First-principles data

According to PBEsol on rescaled r2SCAN geometries, a substrate-free layer, 1.75 nm thick, parallel to the (0001) plane of molybdenum phosphide (MoP) (P-6m2, no. 187) (11 atomic layers, P-terminated on both sides, T = 300 K, transport along [11-20]) (remark: not checked against measurements) has a ballistic conductance per width of 11.8 G₀/nm, a ballistic conductance per cross-sectional area of 0.527 ×10¹⁵ S/m², a ratio to the bulk's ballistic conductance per area of 0.840 and a ratio to the bulk's conductivity (at the same constant relaxation time) of 0.524.
According to B2GP-PLYP-D3(BJ)//ωB97X-D3(BJ), gaseous GeH(vinyl) (name: hydrido(vinyl)germanium) (remark: not checked against measurements) has a vertical ionization energy of 8.73 eV, an adiabatic ionization energy (the cation is rearranged) of 7.30 eV, a vertical electron affinity of 0.83 eV, an adiabatic electron affinity of 0.92 eV and an anion vertical detachment energy of 0.93 eV.
According to one-shot HSE06 on r2SCAN+rVV10 orbitals and geometries, a free-standing (-111) slab of monoclinic (P21/c) HfO2 with 6 cation layers (clean surfaces, 2 Gd substituting for Hf and 1 O vacancy per 44 Å² cell, dopants in the surface cation layer) (remark: not checked against measurements; the k-mesh can miss a band edge; 4f levels left out) has an ionisation energy (face near the dopants) of 6.42 eV, an ionisation energy (far face) of 7.59 eV, an electron affinity (face near the dopants) of 1.43 eV, an electron affinity (far face) of 2.61 eV and a computed band gap (counting any surface states) of 5.0 eV.
At the PBE0-D3(BJ)/SMD//B3LYP-D4 level, the aqueous cleavage of the Ga-O bond of Ga(OH)2(H2O)-OZn(OH)(H2O)2 (a cluster model of an oxide of In, Ga, Zn or Sn, such as IGZO or ITO) by HF with H3O⁺ (3 additional explicit water molecules, 1 M preassociated etchant, incoming ligand binds to the metal first) (remark: this method missed its lab check; includes the metal's uptake of water; the metal may hold too few waters; forms with a further bridge, which can be much lower, were left out) shows a Gibbs energy of the reactant complex relative to the separated reactants (25 °C) of -67.1 kJ/mol, a Gibbs energy of the first transition state relative to the separated reactants (Ga-F forms, 25 °C) of -33.8 kJ/mol, a Gibbs energy of the intermediate relative to the separated reactants (with the bond whole and a new group other than water on the metal, 25 °C) of -84.8 kJ/mol, a Gibbs energy of the second transition state relative to the separated reactants (Ga-O breaks and H transfer, 25 °C) of -27.2 kJ/mol and a Gibbs energy of the product complex relative to the separated reactants (25 °C) of -77.8 kJ/mol.
At the r2SCAN + a Boltzmann size-effect model level, epsilon-InAu3 ((111)-oriented top face, current direction [10-1], single-crystalline, specularity p = 0, a axis shorter than b) (remark: not checked against measurements; its bulk resistivity comes from a calculation that missed its lab check) shows a thin-film resistivity at 295 K (5 nm thick) of 20.1 μΩ cm, a thin-film resistivity at 295 K (10 nm thick) of 15.6 μΩ cm and a thin-film resistivity at 295 K (20 nm thick) of 13.3 μΩ cm.
According to transition-state theory on optB88-vdW//r2SCAN+rVV10, tricarbonyl(trimethylenemethane)ruthenium adsorbed on a full inhibitor layer of HCOOH (bound by HCOOH → CHO2* + ½ H2; 5.6 per nm²), less one molecule per cell, on bare (100) face of TiN (10 Pa gas pressure, 1.78 nm² cell) (remark: not checked against measurements; with estimated vibrations) has a log10 of the equilibrium fractional coverage by the intact molecule, ignoring reactions (250 °C) of -4.6.
At the optB88-vdW//rev-vdW-DF2 level, the Ni/Si-terminated NiSi(010) surface with an adsorbed SiF layer (lattice constants b < a < c) (1.16 nm² of surface per periodic cell) (remark: not checked against measurements) shows a mean formation energy per adsorbate (0.9 per nm², against HF(g), SiH4(g) and H2(g)) of -2.04 eV, a mean formation energy per adsorbate (6.9 per nm², against HF(g), SiH4(g) and H2(g)) of -2.12 eV, a mean formation energy per adsorbate (8.7 per nm², against HF(g), SiH4(g) and H2(g)) of -1.86 eV, a mean formation energy per adsorbate (10.4 per nm², against HF(g), SiH4(g) and H2(g)) of -1.64 eV, a mean formation energy per adsorbate (12.1 per nm², against HF(g), SiH4(g) and H2(g)) of -1.47 eV and a mean formation energy per adsorbate (13.0 per nm², against HF(g), SiH4(g) and H2(g)) of -1.35 eV.
At the r2SCAN+rVV10 level, a C atom (in C2H5S; bonded to 3 H and C) of reacted EtSH (split into C2H5S (on Hf) and H (on O)) on clean monoclinic HfO2(001) surface (adsorbed at an areal density of 0.95/nm²) (remark: the surface is metastable, as it has a lower form; other products may be lower) shows a bond length C-H of 1.09 Å, a bond length C-C of 1.52 Å and a height above the adsorbate-free surface's top heavy atom of 3.0 Å.
According to ωB97X-D3(BJ), gaseous Cu(nacnac)(CO) (name: carbonyl(N,N'-dimethyl-2,4-pentanediiminato)copper) has a Cu-N distance (center to ligand) of 1.933 Å, a Cu-C distance (center to ligand) of 1.815 Å, a smallest C-Cu-N angle of 129 degrees, a largest C-Cu-N angle of 130 degrees and a N-Cu-N angle of 101 degrees.
At the LAK on r2SCAN geometries level, an O atom (bonded to 3 Ga; 2.41 Å from the defect) at an O vacancy (charge 0; the missing O was bonded to 4 Ga; nearest metals Ga at 1.4 Å, Ga at 2.0 Å, Ga at 2.1 Å, Ga at 2.2 Å and Ga at 3.4 Å) in Ga2O3 in the amorphous phase (remark: such values missed their lab check; a learned potential made the glass) shows a quadrupole coupling C_Q of ¹⁷O of 5.35 MHz.
At the ωB97X-D3(BJ) level, gaseous ZnCl2(NHMe2)⁻ (doublet, anion of: dichloro(dimethylamine)zinc) shows a Zn-Cl distance (center to ligand) of 2.338 Å, a Zn-N distance of 2.258 Å, a Cl-Zn-Cl angle of 111 degrees, a smallest Cl-Zn-N angle of 90 degrees and a largest Cl-Zn-N angle of 91 degrees.
According to r2SCAN+rVV10, layered hexagonal ZnO alloyed with Be (4.17% of the cation sublattice), flat layers imposed (fully relaxed Zn46Be2O48 supercell, one special quasi-random structure) has a mean Bader charge of Zn of 1.31 e, a mean Bader charge of Be of 1.77 e and a mean Bader charge of O of -1.33 e.
At the r2SCAN+rVV10//rev-vdW-DF2 level, the reaction N2O* → NO* + N* on Rh(111) (remark: not checked against measurements; the slab's lower magnetic state isn't used) shows a reaction energy (each species adsorbed separately) of -2.05 eV.
According to r2SCAN+rVV10//rev-vdW-DF2, Sc(CH3C(CH2)CH3)Cl2* → ScCl2* + CH3C(CH2)CH3* on the Al/Sc-terminated Al3Sc(111) surface (remark: the same calculation in rev-vdW-DF2 missed its lab check; only an estimate, as no saddle converged) has an activation barrier from the adsorbed reactant of 0.60 eV.
According to B2GP-PLYP-D3(BJ)//ωB97X-D3(BJ), the gas-phase ion-pair formation e⁻ + MoCp(OH) → MoCp⁺ + OH⁻ + e⁻ (remark: not checked against measurements) has a thermochemical threshold energy at 0 K of 9.41 eV.
According to ωB97M-V//ωB97X-D3(BJ), loss of Br⁺ from gas-phase CrOBr2⁺ leaving neutral CrOBr (remark: not checked against measurements; spin-contaminated) has a dissociation energy at 0 K of 4.20 eV.